Computed values

transition-state theory on r2SCAN+rVV10 gives the reaction Si-H + HBr → Si-Br + H2 of one molecule with one Si-H bond in hydrogenated amorphous Si network (H12Si108) in which 10% of the atoms are H (for a typical Si–H bond of 1.5 Å, d(Si–H) = 1.50 Å and d(Si–Si) = 2.38, 2.39, 2.41 Å at the attacked Si, departing H coordinated to 1 Si) (remark: not checked against measurements; a learned potential made the glass; some cells of the glass have a lower form; may be several orders of magnitude too high; no tunnelling or back reaction) a base-10 logarithm of the per-bond reaction rate in s⁻¹ under equilibrium with the gas phase (p = 1 bar, T = 25 °C) of -17.5.